Computed values

| crystal | system | functional | remark | result |
|---|---|---|---|---|
| β-Si₃N₄(0001) surface with OH and NH densities of 6.0 and 6.0 nm⁻², respectively | reaction O-H* + HfCp2Cl2 → O-Hf(C5H5)2Cl* + HCl (HfCp2Cl2 = dichlorobis(cyclopentadienyl)hafnium), 1.50 nm² cell, gas at 10 Pa | transition-state theory on r2SCAN+rVV10 | this method missed its lab check on sticking probabilities; the saddle may be that of another motion; the slab has a lower form | activation energy of the reaction from the adsorbed state, from the local Arrhenius slope at 250 °C 0.78 eV; base-10 logarithm of the Arrhenius A factor for reaction from the adsorbed precursor state in s⁻¹ at 250 °C 12.9; log10 of the first-order rate constant for reaction of the adsorbed species, in s⁻¹, at 250 °C 5.4; base-10 logarithm of the reverse rate coefficient in s⁻¹ at 250 °C 9.6; log10 of the reactive uptake coefficient at 250 °C -5.9 |
| amorphous SiO₂ after drying, with exposed, strained Si and a free OH coverage of 1.4 per nm² | reaction SiH3Cl → SiH3* + Cl*, 1.45 nm² cell, gas at 10 Pa | transition-state theory on optB88-vdW//r2SCAN+rVV10 | r2SCAN+rVV10 missed its lab check on sticking probabilities; one patch of a glass that a learned potential made; the slab has a lower form | activation energy of the reaction from the adsorbed state, from the local Arrhenius slope at 250 °C 0.63 eV; log10 of the first-order rate constant for reaction of the adsorbed species, in s⁻¹, at 250 °C 5.8; base-10 logarithm of the reverse rate coefficient in s⁻¹ at 250 °C -15.9; log10 of the reactive uptake coefficient at 250 °C -5.6 |
| clean tungsten (110) surface | reaction Si(nPr)(OMe)3 → C6H15O3Si* + H* (by C-H scission; Si(nPr)(OMe)3 = trimethoxy(propyl)silane), 1.13 nm² cell, gas at 10 Pa | transition-state theory on rev-vdW-DF2//r2SCAN+rVV10 | this method missed its lab check on sticking probabilities; the adsorbed molecule has a nearly broken bond; with estimated vibrations | activation energy of the reaction from the adsorbed state, from the local Arrhenius slope at 250 °C 0.43 eV; log10 of the first-order rate constant for reaction of the adsorbed species, in s⁻¹, at 250 °C 9.4 |
| OH-terminated amorphous HfO₂ (6.7 OH nm⁻²) | reaction O-H* + HfCp(NMe2)3 → O-Hf(C5H5)(NMe2)2* + HNMe2 (HfCp(NMe2)3 = (cyclopentadienyl)tris(dimethylamido)hafnium) at a full inhibitor layer of pivalic acid (bound by tBuCOOH + OH* → C5H9O2* + H2O; 3.3 per nm²), 1.19 nm² cell, gas at 10 Pa | transition-state theory on r2SCAN+rVV10 | not checked against measurements; a surface atom is drawn up, over an unknown barrier; an unconfirmed saddle; one patch of a glass that a learned potential made; with estimated vibrations | activation energy of the reaction from the adsorbed state, from the local Arrhenius slope at 250 °C 2.64 eV; base-10 logarithm of the Arrhenius A factor for reaction from the adsorbed precursor state in s⁻¹ at 250 °C 8.1; log10 of the first-order rate constant for reaction of the adsorbed species, in s⁻¹, at 250 °C -17.4; base-10 logarithm of the reverse rate coefficient in s⁻¹ at 250 °C 7.3; log10 of the reactive uptake coefficient at 250 °C -31.2 |
| Cu₂O(100) with 5.6 bridging OH/nm² (model of native copper oxide) | reaction CoCp(CO)2 → C7H4CoO2* + H* (by C-H scission; CoCp(CO)2 = dicarbonyl(cyclopentadienyl)cobalt), 1.43 nm² cell, gas at 10 Pa | transition-state theory on rev-vdW-DF2//r2SCAN+rVV10 | this method missed its lab check on sticking probabilities; with estimated vibrations | activation energy of the reaction from the adsorbed state, from the local Arrhenius slope at 250 °C 1.22 eV; log10 of the first-order rate constant for reaction of the adsorbed species, in s⁻¹, at 250 °C 0.7; base-10 logarithm of the reverse rate coefficient in s⁻¹ at 250 °C -0.3; lg(r_f / s⁻¹) per site, reverse reaction excluded, T = 250 °C -7.0 |
| bare Mo(110) | reaction MoO2Cl2 → MoO2Cl* + Cl* at a full inhibitor layer of bis(dimethylamino)dimethylsilane (bound by SiMe2(NMe2)2 → SiC6H17N2* + ½ H2; 2.0 per nm²), 1.54 nm² cell, gas at 10 Pa | transition-state theory on optB88-vdW//r2SCAN+rVV10 | not checked against measurements; from a constrained structure, not a true saddle; the adsorbed precursor is ionized, so this holds only at about one per cell; the inhibitors move aside, over an unknown barrier; the top may be a constrained point on the way into the layer; with estimated vibrations | activation energy of the reaction from the adsorbed state, from the local Arrhenius slope at 400 °C 0.14 eV; log10 of the first-order rate constant for reaction of the adsorbed species, in s⁻¹, at 400 °C 10.8 |
| clean TiN (100) facet | reaction Mo(NtBu)2(NMe2)2 → Mo(NtBu)2(NMe2)* + NMe2* (Mo(NtBu)2(NMe2)2 = bis(tert-butylimido)bis(dimethylamido)molybdenum) at a full inhibitor layer of pyridine (bound by pyridine → C5H4N* + ½ H2; 4.5 per nm²), less one molecule per cell,, 1.78 nm² cell, gas at 10 Pa | transition-state theory on optB88-vdW//r2SCAN+rVV10 | not checked against measurements; from a constrained structure, not a true saddle; with estimated vibrations | activation energy of the reaction from the adsorbed state, from the local Arrhenius slope at 250 °C 1.25 eV; log10 of the first-order rate constant for reaction of the adsorbed species, in s⁻¹, at 250 °C -3.4; lg(r_f / s⁻¹) per site, reverse reaction excluded, T = 250 °C -10.8 |
| clean ruthenium (0001) surface | reaction Ru(EtCp)(dmpd) → C14H19Ru* + H* (by C-H scission; Ru(EtCp)(dmpd) = (2,4-dimethylpentadienyl)(ethylcyclopentadienyl)ruthenium) at a full inhibitor layer of butanal (bound by butanal → C4H7O* + ½ H2; 3.8 per nm²), 1.57 nm² cell, gas at 10 Pa | transition-state theory on optB88-vdW//r2SCAN+rVV10 | not checked against measurements; with estimated vibrations | activation energy of the reaction from the adsorbed state, from the local Arrhenius slope at 250 °C 1.18 eV; log10 of the first-order rate constant for reaction of the adsorbed species, in s⁻¹, at 250 °C 2.6; base-10 logarithm of the reverse rate coefficient in s⁻¹ at 250 °C 11.8; log10 of the reactive uptake coefficient at 250 °C -9.2 |
| OH-terminated amorphous TiO₂ (4.1 OH nm⁻²) | reaction O-H* + Ru(dmbd)(CO)3 → O-Ru(CO)3(dmbd·H)* (Ru(dmbd)(CO)3 = tricarbonyl(2,3-dimethylbutadiene)ruthenium), 1.46 nm² cell, gas at 10 Pa | transition-state theory on ωB97M-V//r2SCAN+rVV10 | r2SCAN+rVV10 missed its lab check on sticking probabilities; a lower path may exist; its electronic state is in doubt; one patch of a glass that a learned potential made | activation energy of the reaction from the adsorbed state, from the local Arrhenius slope at 250 °C 0.83 eV; log10 of the first-order rate constant for reaction of the adsorbed species, in s⁻¹, at 250 °C 4.6; lg(r_f / s⁻¹) per site, reverse reaction excluded, T = 250 °C -0.3 |
| OH-terminated amorphous Al₂O₃ (7.2 OH nm⁻²) | reaction [CH3S]* + MoCl5 → Cl* + [CH3S]MoCl4 at a full inhibitor layer of methanethiol (bound by MeSH + OH* → CH3S* + H2O; 4.5 per nm²), 1.11 nm² cell, gas at 10 Pa | transition-state theory on optB88-vdW//r2SCAN+rVV10 | not checked against measurements; from a constrained structure, not a true saddle; one patch of a glass that a learned potential made; the products lie above the transition state; the slab has a lower form; with estimated vibrations | activation energy of the reaction from the adsorbed state, from the local Arrhenius slope at 400 °C 0.32 eV; log10 of the first-order rate constant for reaction of the adsorbed species, in s⁻¹, at 400 °C 10.8; log10 of the reactive uptake coefficient at 400 °C 0.0 |
| 4H-SiC(0001) with each outermost Si atom capped by a single OH | reaction O-H* + MoOCl4 → O-MoOCl3* + HCl, 0.98 nm² cell, gas at 10 Pa | transition-state theory on HSE06-D3(BJ)//r2SCAN+rVV10 | r2SCAN+rVV10 missed its lab check on sticking probabilities; a higher saddle may lie on the way; an electron probably moves on adsorption; its electronic state is in doubt; on the hexagonally stacked one of this polytype's two terraces | activation energy of the reaction from the adsorbed state, from the local Arrhenius slope at 250 °C 1.05 eV; log10 of the first-order rate constant for reaction of the adsorbed species, in s⁻¹, at 250 °C 1.1 |
| amorphous Ta2O5 with 4.7 OH per nm² | reaction O-H* + HfCl4 → O-HfCl3* + HCl at a full inhibitor layer of acetylacetone (enol) (bound by Hacac + OH* → C5H7O2* + H2O; 3.1 per nm²), 1.27 nm² cell, gas at 10 Pa | transition-state theory on optB88-vdW//r2SCAN+rVV10 | not checked against measurements; one patch of a glass that a learned potential made; the slab has a lower form; with estimated vibrations | activation energy of the reaction from the adsorbed state, from the local Arrhenius slope at 250 °C 0.67 eV; log10 of the first-order rate constant for reaction of the adsorbed species, in s⁻¹, at 250 °C 6.7; base-10 logarithm of the reverse rate coefficient in s⁻¹ at 250 °C 5.7; Arrhenius activation energy for desorption of the gaseous product at 250 °C 0.40 eV; log10 of the desorption rate constant of the gaseous product in s⁻¹ at 250 °C 11.6; log10 of the reactive uptake coefficient at 250 °C 0.0 |
| Si(100)-(2×1), with one H on each dimer atom | reaction Si-H* + Mo(cht)(CO)3 → Si-Mo(CO)3(cht·H)* (Mo(cht)(CO)3 = tricarbonyl(cycloheptatriene)molybdenum), 1.18 nm² cell, gas at 10 Pa | transition-state theory on r2SCAN+rVV10 | this method missed its lab check on sticking probabilities | activation energy of the reaction from the adsorbed state, from the local Arrhenius slope at 250 °C 1.05 eV; base-10 logarithm of the Arrhenius A factor for reaction from the adsorbed precursor state in s⁻¹ at 250 °C 12.8; log10 of the first-order rate constant for reaction of the adsorbed species, in s⁻¹, at 250 °C 2.7; base-10 logarithm of the reverse rate coefficient in s⁻¹ at 250 °C 6.7; lg(r_f / s⁻¹) per site, reverse reaction excluded, T = 250 °C -6.6 |
| bare Cu(111) | reaction RuO4 → RuO3* + O* at a full inhibitor layer of trichloro(propyl)silane (bound by Si(nPr)Cl3 → SiC3H7Cl2* + Cl*; 2.0 per nm²), 1.48 nm² cell, gas at 10 Pa | transition-state theory on optB88-vdW//r2SCAN+rVV10 | not checked against measurements; from a constrained structure, not a true saddle; the inhibitors move aside, over an unknown barrier; the rate leaves out the wait in a deeper state, so may be far too fast; the top may be a constrained point on the way into the layer; with estimated vibrations | activation energy of the reaction from the adsorbed state, from the local Arrhenius slope at 250 °C 0.32 eV; log10 of the first-order rate constant for reaction of the adsorbed species, in s⁻¹, at 250 °C 9.0; base-10 logarithm of the reverse rate coefficient in s⁻¹ at 250 °C -15.7; log10 of the reactive uptake coefficient at 250 °C -0.9 |